First-principles data

[DD-PBE0 on HSE06 geometries] zinc-blende GaAs, vanadium-on-gallium substitution, charge -1, spin 3/2, about C3v symmetry, nucleus: Ga with 4 As at 2.42 to 2.46 Å, 3.93 Å from the atom with the most spin, mean of 3 alike: net spin on the atom (in its Voronoi cell) = 0.008 electrons